First-principles data

trigonal barium aluminosilicate in P-3, no. 147
functional: HSE
theoretical bandgap energy: 6.75 eV